Calculated properties

At the DFT-PBEsol level, Cu1 Mg1 Sb1 [P6₃mc] shows an average DOS within approximately ±0.2 eV of the Fermi level of 0.142 states/eV per atom, a GH of 34.05 GPa, an aggregate Young's modulus Y (VRH) of 88.37 GPa, an elastic stiffness c11 of 125.5 GPa, an elastic stiffness c12 of 69.57 GPa and an elastic stiffness c13 of 34.98 GPa. According to DFT-HSE06, a (111)-oriented film of Mn3 Rh1 (with a thickness of about 8 Å) has an average DOS within approximately ±0.2 eV of the Fermi level of 0.762 states/eV per atom. At the HSE03 level, CrMo3C2N2 [P3m1] shows an average DOS within approximately ±0.2 eV of the Fermi level of 0.314 states/eV per atom. According to DFT-r2SCAN, the Ni1 Pt1 Zn3 (001) surface [C2/c] (8.6 Å thick film) has an average DOS within approximately ±0.2 eV of the Fermi level of 0.380 states/eV per atom. At the HISS level, C4 Ta3 Ti1 [R3̄m] shows an average DOS within approximately ±0.2 eV of the Fermi level of 0.234 states/eV per atom. At the r²SCAN+SOC level, Ti3AuAl2 [P4/mmm] shows an average DOS within approximately ±0.2 eV of the Fermi level of 0.877 states/eV per atom. At the SG4 level, Au5 Cu4 [I4/mmm] shows an average DOS within approximately ±0.2 eV of the Fermi level of 0.281 states/eV per atom. According to DFT (LDA), a (100) film of YPd2Ga (about 7 Å thick, with In for the outermost Ga) has an average DOS within approximately ±0.2 eV of the Fermi level of 0.610 states/eV per atom. At the DFT-r2SCAN level, the P1 S4 Sc4 (110) surface [I4/m] (11.5 Å thick film) shows an average DOS within approximately ±0.2 eV of the Fermi level of 0.272 states/eV per atom. According to DFT-PBEsol, the (001) surface of MoCo2 [Cmcm] (6.1 Å film) has an average DOS within approximately ±0.2 eV of the Fermi level of 1.323 states/eV per atom, a spin polarization around the Fermi energy of -16.53 % and a maximum spin magnetic moment on a single atom of 0.924 Bohr magnetons. According to optB88-vdW, the Ge3 Mg1 Sr1 (110) surface [Cmcm] (8.5 Å thick film) has an average DOS within approximately ±0.2 eV of the Fermi level of 0.270 states/eV per atom. At the DFT-PBEsol level, the Pd1 Ti1 Zr1 (101) surface [P4/mmm] (12.2 Å thick film) shows an average DOS within approximately ±0.2 eV of the Fermi level of 0.958 states/eV per atom. According to WC, a (100)-oriented film of N1 Sc3 Si1 (slab thickness of about 9 Å, indexed in the ordered cell, Sc atoms nearest the surface replaced with In) has an average DOS within approximately ±0.2 eV of the Fermi level of 0.526 states/eV per atom. According to DFT (LDA), a (111) film of Mn3Sb (about 9 Å thick, with Rh for the outermost Mn) has an average DOS within approximately ±0.2 eV of the Fermi level of 0.997 states/eV per atom, a spin polarization around the Fermi energy of 6.55 % and a maximum spin magnetic moment on a single atom of 2.062 Bohr magnetons. According to r²SCAN+rVV10, the (110) surface of ScNi2Ga [Fm-3m] (10.5 Å film) has an average DOS within approximately ±0.2 eV of the Fermi level of 0.655 states/eV per atom. At the SG4 level, HfNb2Si2 [P4/mbm] shows an average DOS within approximately ±0.2 eV of the Fermi level of 0.222 states/eV per atom. At the r²SCAN+SOC level, the Ir5 Sc4 Ti1 (110) surface [P4/mmm] (6.5 Å thick film) shows an average DOS within approximately ±0.2 eV of the Fermi level of 0.637 states/eV per atom. At the DFT-r2SCAN level, Fe1 V2 [P3̄m1] shows an average DOS within approximately ±0.2 eV of the Fermi level of 0.449 states/eV per atom. At the r²SCAN+SOC level, the Ga1 Rh1 Sr1 (100) surface [P4/nmm] (17.4 Å thick film) shows an average DOS within approximately ±0.2 eV of the Fermi level of 0.462 states/eV per atom. At the DFT-HSE06 level, the C1 N2 Zr8 (001) surface [C2/m] (4.9 Å thick film) shows an average DOS within approximately ±0.2 eV of the Fermi level of 0.729 states/eV per atom. At the SCAN+rVV10 level, the In1 N2 Sb1 Ti4 (112̄0) surface [P6̄m2] (7.9 Å thick film) shows an average DOS within approximately ±0.2 eV of the Fermi level of 0.598 states/eV per atom. According to DFT-PBEsol, the Cu2 Mg1 Y2 (100) surface [P4/mbm] (3.8 Å thick film) (remark: doubtful) has an average DOS within approximately ±0.2 eV of the Fermi level of 0.837 states/eV per atom. At the DFT-PBEsol level, the Ga2 Mg3 Pd3 (110) surface [Cmcm] (7.7 Å thick film) shows an average DOS within approximately ±0.2 eV of the Fermi level of 0.419 states/eV per atom. At the DFT-PBEsol level, the (10-10) surface of Pt5Al [P-62m] (4.1 Å film) shows an average DOS within approximately ±0.2 eV of the Fermi level of 1.665 states/eV per atom. At the DFT-PBEsol level, the Co1 Ru1 Sc6 (100) surface [I4/mmm] (11.1 Å thick film) shows an average DOS within approximately ±0.2 eV of the Fermi level of 1.335 states/eV per atom, a spin polarization around the Fermi energy of 12.35 % and a maximum spin magnetic moment on a single atom of 0.379 Bohr magnetons. At the DFT-r2SCAN level, the Pd1 Te1 (112̄0) surface [R3m] (11.0 Å thick film) shows an average DOS within approximately ±0.2 eV of the Fermi level of 0.418 states/eV per atom. At the DFT-r2SCAN level, the Pb1 Yb1 Zn1 (101̄0) surface [P6₃mc] (8.1 Å thick film) (remark: doubtful) shows an average DOS within approximately ±0.2 eV of the Fermi level of 2.069 states/eV per atom. At the DFT-PBEsol level, the Rh5 Si1 Zn4 (101) surface [P4/mmm] (8.7 Å thick film) shows an average DOS within approximately ±0.2 eV of the Fermi level of 0.657 states/eV per atom. According to vdW-DF-cx, Ge1 Y1 Zr1 [P4/nmm] has an average DOS within approximately ±0.2 eV of the Fermi level of 0.842 states/eV per atom. According to TM, Ce2Si7 [Cmmm] has an average DOS within approximately ±0.2 eV of the Fermi level of 0.850 states/eV per atom. According to DFT-HSE06, Rh5 Sc4 Zr1 [P4/mmm] has an average DOS within approximately ±0.2 eV of the Fermi level of 0.382 states/eV per atom. According to DFT-PBEsol, the (0001) surface of Ca3Sn [P63/mmc] (5.6 Å film) has an average DOS within approximately ±0.2 eV of the Fermi level of 1.212 states/eV per atom.